| Crystal | Symmetry | Functional | Calculated minimum direct band gap [eV] | Calculated SOC-corrected band gap [eV] |
|---|---|---|---|---|
| Ag2BaCl8 | I422 | HSE06 hybrid DFT | 1.70 | 1.60 |